Formula, Symmetry, Case, Functional, Remark, Result
rhombohedral Ti₂V₃Ni, "R-3m, No. 166", -, MACE-MPA-0 (machine-learned potential), -, formation enthalpy -0.1 eV/atom
orthorhombic TaCo₃, "Pmmn, No. 59", -, DFT-LDA, -, computed energy gap 0.0 eV
La2CuZn, Pmm2, -, rev-vdW-DF2, -, computed energy gap 0.0 eV
hexagonal Fr₆S₂IBr, "P-6m2, No. 187", -, GGA-PBEsol, -, average electron effective mass 0.28 m0
tetragonal CdLaZnIn₂, "I4mm, No. 107", -, GGA-PBEsol, -, electron-phonon resistivity at 300 K 21 micro-ohm cm
monoclinic Sr₃MoO₆, "C2/m, No. 12", on the lattice of Ba3MoO6, GGA-PBEsol, -, computed energy gap 2.1 eV
orthorhombic BaAgInGa₂, "Imm2, No. 44", -, LAK, doubtful: it includes the strain energy of another functional's geometry, formation enthalpy -0.3 eV/atom
tetragonal CaZnAl, "P4/nmm, No. 129", -, GGA-PBEsol, -, average DOS within approximately ±0.2 eV of the Fermi level 0.495 states/eV per atom; directionally averaged resistivity–mean free path product 14.09 10⁻¹⁶ Ω m²; resistivity–mean free path product in the basal plane 10.88 10⁻¹⁶ Ω m²